DFT results

PbZnS2 (Pmn21, orthorhombic) / DFT (r2SCAN) (remark: without LO-TO splitting) / top optical phonon: 335 cm-1
Ca4La4IrRu (I4/mmm, tetragonal), +0.5% (001) biaxial strain / DFT-PBEsol (remark: without LO-TO splitting) / top optical phonon: 217 cm-1
SnCd4Se5 (I-4, tetragonal), +1% (001) biaxial strain / DFT-PBEsol (remark: without LO-TO splitting) / top optical phonon: 180 cm-1
Y4Al3GaO12 (P-1, triclinic) / DFT (r2SCAN) (remark: without LO-TO splitting) / top optical phonon: 724 cm-1
chalcopyrite ZnSiAs2 (I-42d, tetragonal) / DFT (r2SCAN) (remark: without LO-TO splitting) / top optical phonon: 396 cm-1
In2GaAlSb4 (Cm, monoclinic) / PET-OMAD-S (machine-learned potential) (remark: without LO-TO splitting) / top optical phonon: 299 cm-1
LaCoBN (P4/nmm, tetragonal) / DFT (r2SCAN) (remark: without LO-TO splitting) / top optical phonon: 908 cm-1
AgAl7 (Cmmm, orthorhombic) / hybrid DFT (HSE06) (remark: without LO-TO splitting) / top optical phonon: 315 cm-1